Calculated properties

Within AM05, A15 V₃Sn in Pm3̄n is found to have a DOS within ~0.4 eV of E_F of 1.390 states/eV per atom. Within r²SCAN, YZr₁₁Ti₁₂Ir₁₂ in Cm is found to have an a of 8.993 Å, a b-axis length of 16.18 Å and a c-axis lattice parameter of 8.992 Å. Os at the Fe position in HfCrFeAl in F4̄3m (1-in-8 replacement) was studied in PBEsol, where its substitution energy equals -0.33 eV. the L21 TiPd₂In(110) surface (6.7-Å-thick slab) was studied in optB88-vdW, where its workfunction equals 4.50 eV.